DFT results

DFT (PBE) run on WCrSe₆ in P4/mmm (remark: doubtful) finished: magnetic moment = 0.26 μB/atom